gaseous CFCl2Br, name: bromodichlorofluoromethane | binary-encounter-Bethe (BEB) theory on G0W0 levels//ωB97X-D3(BJ) (remark: not checked against measurements) | k_iz (Maxwellian, T_e = 2 eV) 2.1e-16 m³/s | k_iz (Maxwellian, T_e = 3 eV) 2.1e-15 m³/s | k_iz (Maxwellian, T_e = 5 eV) 1.6e-14 m³/s | k_iz (Maxwellian, T_e = 10 eV) 8.6e-14 m³/s
gaseous AlMe2(OH2), name: aquadimethylaluminium | binary-encounter-Bethe (BEB) theory on G0W0 levels//ωB97X-D3(BJ) (remark: not checked against measurements) | k_iz (Maxwellian, T_e = 2 eV) 1.4e-15 m³/s | k_iz (Maxwellian, T_e = 3 eV) 6.5e-15 m³/s | k_iz (Maxwellian, T_e = 5 eV) 2.8e-14 m³/s | k_iz (Maxwellian, T_e = 10 eV) 1.1e-13 m³/s
gaseous OtBu, name: tert-butoxyl radical | binary-encounter-Bethe (BEB) theory on G0W0 levels//ωB97X-D3(BJ) (remark: not checked against measurements) | k_iz (Maxwellian, T_e = 2 eV) 1.5e-16 m³/s | k_iz (Maxwellian, T_e = 3 eV) 1.6e-15 m³/s | k_iz (Maxwellian, T_e = 5 eV) 1.3e-14 m³/s | k_iz (Maxwellian, T_e = 10 eV) 7.8e-14 m³/s
gaseous ZrCl2(OH), name: dichloro(hydroxo)zirconium | binary-encounter-Bethe (BEB) theory on G0W0 levels//ωB97X-D3(BJ) (remark: not checked against measurements) | k_iz (Maxwellian, T_e = 2 eV) 5.2e-16 m³/s | k_iz (Maxwellian, T_e = 3 eV) 3.6e-15 m³/s | k_iz (Maxwellian, T_e = 5 eV) 2.1e-14 m³/s | k_iz (Maxwellian, T_e = 10 eV) 1e-13 m³/s
gaseous GeF4(NH3), name: amminetetrafluorogermanium | binary-encounter-Bethe (BEB) theory on G0W0 levels//ωB97X-D3(BJ) (remark: not checked against measurements) | k_iz (Maxwellian, T_e = 2 eV) 3.2e-17 m³/s | k_iz (Maxwellian, T_e = 3 eV) 5.3e-16 m³/s | k_iz (Maxwellian, T_e = 5 eV) 5.9e-15 m³/s | k_iz (Maxwellian, T_e = 10 eV) 4.5e-14 m³/s
gaseous FeCpCl(CO), name: carbonylchloro(cyclopentadienyl)iron | binary-encounter-Bethe (BEB) theory on G0W0 levels//ωB97X-D3(BJ) (remark: not checked against measurements; a ground state's spin is unsure) | k_iz (Maxwellian, T_e = 2 eV) 6.7e-16 m³/s | k_iz (Maxwellian, T_e = 3 eV) 4.8e-15 m³/s | k_iz (Maxwellian, T_e = 5 eV) 2.8e-14 m³/s | k_iz (Maxwellian, T_e = 10 eV) 1.4e-13 m³/s
gaseous Nb(CF3)Cl4, name: tetrachloro(trifluoromethyl)niobium | binary-encounter-Bethe (BEB) theory on Hartree-Fock orbitals with an ωB97M-V threshold (remark: not checked against measurements) | k_iz (Maxwellian, T_e = 2 eV) 1.6e-16 m³/s | k_iz (Maxwellian, T_e = 3 eV) 1.9e-15 m³/s | k_iz (Maxwellian, T_e = 5 eV) 1.6e-14 m³/s | k_iz (Maxwellian, T_e = 10 eV) 1e-13 m³/s
gaseous As(O)H2, name: dihydridooxoarsenic | binary-encounter-Bethe (BEB) theory on G0W0 levels//ωB97X-D3(BJ) (remark: not checked against measurements) | k_iz (Maxwellian, T_e = 2 eV) 1.4e-16 m³/s | k_iz (Maxwellian, T_e = 3 eV) 1.2e-15 m³/s | k_iz (Maxwellian, T_e = 5 eV) 8.2e-15 m³/s | k_iz (Maxwellian, T_e = 10 eV) 4.3e-14 m³/s
gaseous SiCpF3, name: (cyclopentadienyl)trifluorosilane | binary-encounter-Bethe (BEB) theory on G0W0 levels//ωB97X-D3(BJ) (remark: not checked against measurements) | k_iz (Maxwellian, T_e = 2 eV) 3.3e-16 m³/s | k_iz (Maxwellian, T_e = 3 eV) 2.6e-15 m³/s | k_iz (Maxwellian, T_e = 5 eV) 1.8e-14 m³/s | k_iz (Maxwellian, T_e = 10 eV) 1e-13 m³/s
gaseous AlCl(SMe), name: chloro(methanethiolato)aluminium | binary-encounter-Bethe (BEB) theory on G0W0 levels//ωB97X-D3(BJ) (remark: not checked against measurements) | k_iz (Maxwellian, T_e = 2 eV) 6.1e-16 m³/s | k_iz (Maxwellian, T_e = 3 eV) 4.3e-15 m³/s | k_iz (Maxwellian, T_e = 5 eV) 2.5e-14 m³/s | k_iz (Maxwellian, T_e = 10 eV) 1.1e-13 m³/s
gaseous [AlBr3]2, name: aluminium tribromide dimer | binary-encounter-Bethe (BEB) theory on G0W0 levels//ωB97X-D3(BJ) (remark: not checked against measurements) | k_iz (Maxwellian, T_e = 2 eV) 7.5e-16 m³/s | k_iz (Maxwellian, T_e = 3 eV) 6.8e-15 m³/s | k_iz (Maxwellian, T_e = 5 eV) 4.6e-14 m³/s | k_iz (Maxwellian, T_e = 10 eV) 2.3e-13 m³/s
gaseous AuMe2(PMe3), name: dimethyl(trimethylphosphine)gold | binary-encounter-Bethe (BEB) theory on G0W0 levels//ωB97X-D3(BJ) (remark: not checked against measurements) | k_iz (Maxwellian, T_e = 2 eV) 1.6e-15 m³/s | k_iz (Maxwellian, T_e = 3 eV) 9e-15 m³/s | k_iz (Maxwellian, T_e = 5 eV) 4.7e-14 m³/s | k_iz (Maxwellian, T_e = 10 eV) 2.2e-13 m³/s